DFT results

ordered CaS₀.₅Se₀.₅ [R3̄m] | r2SCANh | theoretical minimum direct energy gap: 4.027 eV